Computed values

| Compound | Space group | Case | Method | Result |
|---|---|---|---|---|
| Au2CuSn | Fm-3m | at 4 GPa | HSE06 | theoretical electronic band gap 0.00 eV |
| TaAlSi | P3112 | - | rev-vdW-DF2 | atomic volume 15.6 Å3/atom |